DFT results

crystal	symmetry	case	functional	remark	metastable charge-state transition level (0/-) referenced to the VBM [eV]	metastable charge-state transition level (0/-) under the CBM [eV]
monoclinic HfO2	P21/c	Ca on Hf's site next to Sn on Hf's site	hybrid DFT (HSE06)	the host may rearrange around Ca_Hf–Sn_Hf(0)	1.55	4.14